First-principles data

At the HSE06 level, MgCoAs [Pnma, #62] shows a DOS near E_F (about ±0.4 eV) of 0.416 states/eV per atom.
According to PBEsol, Rh3Pt4 [Fmmm, #69] has a DOS near E_F (about ±0.4 eV) of 1.535 states/eV per atom.
At the SCAN+rVV10 level, a substitutional P impurity at the S site (P_{S}) (next to 1 Mo and 2 Ti) in TiMo3S2Se6 [Cm, #8] (site fraction 1/4) shows a DOS near E_F (about ±0.4 eV) of 0.329 states/eV per atom.
According to r2SCAN, a substitutional Mn impurity at the Fe site (Mn_{Fe}) (13-fold site) in Fe4Co2SnSi [P-4m2, #115] (site fraction 1/16) has a DOS near E_F (about ±0.4 eV) of 0.579 states/eV per atom, a spin polarization near the Fermi level of -33.65 %, a total magnetic moment per cell of 49.21 μB and a highest spin magnetic moment among all atomic sites of 3.310 μB.
According to HSE06, a substitutional Bi impurity at the Sb site (Bi_{Sb}) (next to 2 Au and 3 Se) in AuSb3Se3 [P2_1/m, #11] (site fraction 1/12) has a DOS near E_F (about ±0.4 eV) of 0.279 states/eV per atom.
According to r2SCAN, a neutral Sc-site vacancy (V_{Sc}) in ScTiIrNi [F-43m, #216] (periodic cell with 32 atoms) (remark: doubtful: the cell may not be fully relaxed) has a DOS near E_F (about ±0.4 eV) of 0.767 states/eV per atom.
According to HSE12s, CePd2Al2In6 [C2/m, #12] has a DOS near E_F (about ±0.4 eV) of 0.233 states/eV per atom, a spin polarization near the Fermi level of 0.18 % and a highest spin magnetic moment among all atomic sites of 1.020 μB.
According to AM05, Si11C [P3m1] has a DOS near E_F (about ±0.4 eV) of 0.078 states/eV per atom.